{"compound": "Al4Cu", "space_group": "R-3m, no. 166", "method": "EAM (force field)", "shear modulus (Hill average) [GPa]": 31.85, "Young's modulus (Hill average) [GPa]": 85.09, "elastic constant C11 [GPa]": 143.9, "elastic constant C12 [GPa]": 71.91, "elastic constant C13 [GPa]": 60.53, "elastic constant C33 [GPa]": 112.9}
{"compound": "Al2Ta3Zr", "space_group": "Fmm2, no. 42", "system": "in the unit cell of ZrTa3Ga2", "method": "HISS", "density of states within about 0.2 eV of the Fermi level [states/eV per atom]": 0.342}